Computed values

tetragonal Nb1 Pt6 V1 (No. 123) by DFT-PBEsol → volume 15.0 Å3/atom